Simulation summary

Mg2TeSe (space group P4/mmm), 1 + 1 superlattice / GGA-PBEsol / formation enthalpy: -0.99 eV/atom
Ga₄B₃As₇ (space group R3m) / B3PW91 / calculated minimum direct band gap: 1.393 eV